DFT results

compound	symmetry	system	theory	remark	result	observed
Cs2SnPbI6	#123	-	optB88-vdW	-	energy relative to the composition-weighted average of CsSnI3 and CsPbI3 in their Pm-3m forms 0.768 meV atom⁻¹	-
beta-GaAlO3(100) slab	-	thickness t = 11.9 Å	LDA	-	IP 7.47 eV	-
MgZnSi2N4	P21	O substituting for N (site 2 of 4), 1 in 16	PBE	-	unit-cell parameter a 5.301 Å; lattice parameter b 5.079 Å; c 6.467 Å; mean dopant–neighbour distance over the 2 closest atoms 1.735 Å; change in cell volume per atom 1.702 %	-
CoNiSi2(100) slab	#4	thickness t = 8.8 Å	PBE	-	surface energy 1.95 J m-2	-
TiO2	P6222	-	PBEsol	-	unit-cell parameter a 5.715 Å; c 6.280 Å; ρ 2.240 g cm⁻³; avg. NN distance rNN 1.810 Å; minimum distance between any two atoms 1.810 Å	TiO2 (rutile, P42/mnm): density = 4.2 g/cm³ (specific gravity)
TaNb2C3	Immm	-	vdW-DF-cx	doubtful: it includes the strain energy of another functional's geometry	ΔEf -0.68 eV per atom	-
Zn2ZrTiO6	#12	-	PBE	-	ΔEf -2.43 eV per atom	-
Al3PAsSb(010) slab	#8	thickness t = 4.1 Å	PBEsol	-	theoretical band gap 1.75 eV	-